- clean (110) surface of molybdenum, band of the twist of NH2 bonded to two Mo (mixed with the rock of NH2 bonded to two Mo; wag of NH2 bonded to two Mo; the lower in wavenumber of 2 such; one mode per cell) at the reacting site after the step N2H4 → NH2* + NH2* (N2H4 dissociates at its N-N bond), in-plane cell area of 1.1 nm²: rev-vdW-DF2 (remark: not checked against measurements; the product may have lower forms) infrared intensity (per cell, field normal to the surface) 0.0 km/mol
- hydroxylated α-cristobalite SiO₂(101) (single silanols, 4.9 OH/nm²), band of the bend of CH bonded to two C and Hf (mixed with the bend of OH bonded to Si; skeletal bend at CH bonded to two C and Hf; the 5th highest in wavenumber of 5 such; 9 modes per cell) at the reacting site after the step O-Hf(C5H5)2Cl* + H2O → O-Hf(C5H5)2(OH)* + HCl (earlier: HfCp2Cl2 binds at O-H and loses Cl as HCl), in-plane cell area of 1.6 nm²: DFT-PBEsol (remark: not checked against measurements; another conformer than in r2SCAN+rVV10; the product may have lower forms) infrared intensity (per cell, field normal to the surface) 99 km/mol